Calculated properties

orthorhombic SiSe₂ in No. 72, Mn_Si defect, substitution level 1/12; PBEsol; M_tot per cell 3 μB; largest on-site spin moment 3.257 μB
ReK₃H₆ in Fm-3m, rubidium substituting for potassium (6-fold site), 1 in every 12 substituted; PBEsol; M_tot per cell 8 μB; largest on-site spin moment 1.792 μB
hexagonal LiO, Bi_Li defect (site 2 of 2), substitution level 1/16; PBEsol (remark: doubtful: the moment doesn't fit the electron count, so bands are partly filled on this k-mesh); M_tot per cell 0.924 μB; largest on-site spin moment 0.309 μB
Tl₂SiSe₃ in No. 2, I_Se defect (site 3 of 3), 5.56% I-doped; LDA; M_tot per cell 1 μB; largest on-site spin moment 0.418 μB
NiV2O6 in Amm2, Ti substituting for V (7-fold site), 1 in 8; MS-PBEl; M_tot per cell 7 μB; largest on-site spin moment 1.625 μB
Bi₃O₄Br in No. 123, Pb_Bi defect (8-fold site), substitution level 1/12; r²SCAN; M_tot per cell 1 μB; largest on-site spin moment 0.283 μB
HfTi₃Ni₄Si₄ in No. 215, Ni_Si× defect (site 2 of 2), supercell size: 24 atoms; r²SCAN (remark: doubtful); M_tot per cell 0.469 μB; largest on-site spin moment 0.291 μB
KCrS2O8 in P-3, Se substituting for S, 1 in 6; r2SCAN+rVV10; M_tot per cell 9 μB; largest on-site spin moment 2.553 μB
InGaN₂ in No. 9, V_Ga× defect (site 2 of 2), supercell size: 32 atoms; r²SCAN; M_tot per cell 3 μB; largest on-site spin moment 0.646 μB
MgZrTa2O8 in P2, P substituting for O (site 2 of 4), 1 in 16; LAK; M_tot per cell 1 μB; largest on-site spin moment 0.311 μB
orthorhombic CdP₂, Fe_Cd defect, 25% Fe-doped; TASK; M_tot per cell 4 μB; largest on-site spin moment 3.405 μB
RbSbS₂ in No. 2, Bi_S defect (site 1 of 4), substitution level 1/16; EV93; M_tot per cell 1.019 μB; largest on-site spin moment 0.422 μB
Mg₃V₂O₈ in No. 64, Ru_V defect, substitution level 1/4; mTASK; M_tot per cell 1 μB; largest on-site spin moment 0.659 μB
Cs2CaCd2O4 in C2/m, As substituting for O (6-fold site), 1 in 12; r2SCAN+D3(BJ); M_tot per cell 1 μB; largest on-site spin moment 0.438 μB
In₄Se₃S in No. 25, Si_In defect (site 4 of 4), substitution level 1/16; HSE06+D3(BJ) (remark: doubtful: a missing or small moment may come from starting with too little spin, or none); M_tot per cell 0.000 μB; largest on-site spin moment 0.000 μB
Tl₃NbO₄ in No. 44, Cd_Tl defect (3-fold site), substitution level 1/12; r2SCAN+rVV10; M_tot per cell 1 μB; largest on-site spin moment 0.126 μB
C-type Lu₂Si₂O₇, Rh_Si defect, 16.7% Rh-doped; r²SCAN; M_tot per cell 1 μB; largest on-site spin moment 0.502 μB
PbFCl-type LaSF, N_S defect, substitution level 1/8; r2SCAN+D3(BJ)-ATM; M_tot per cell 1 μB; largest on-site spin moment 0.872 μB
CaRuO₄ in No. 80, Oᵢ× defect, supercell size: 24 atoms; r2SCAN+rVV10; M_tot per cell 0.000 μB; largest on-site spin moment 0.912 μB
Ag₂MnF₅ in No. 15, Mg_Ag defect, substitution level 1/8; PBEsol (remark: doubtful: it relaxed to a cell whose proportions differ from the given one's by over 8%); M_tot per cell 1 μB; largest on-site spin moment 4.222 μB
La2Co2GeSi in P4mm, Ga substituting for Ge, 1 in 4; SOGGA; M_tot per cell 1.905 μB; largest on-site spin moment 0.301 μB
In2CrTeO8 in Cmmm, F substituting for O (next to 1 Cr), 1 in 16; SCAN+rVV10; M_tot per cell 5 μB; largest on-site spin moment 2.810 μB
half-Heusler GdNiBi, Niᵢ× defect, supercell size: 24 atoms; SOGGA; M_tot per cell 56.08 μB; largest on-site spin moment 6.811 μB
RbK2Bi in P-6m2, Ba substituting for K (next to 3 Bi and 6 K), 1 in 12; r²SCAN (remark: doubtful: the moment doesn't fit the electron count, so bands are partly filled on this k-mesh); M_tot per cell 0.750 μB; largest on-site spin moment 0.121 μB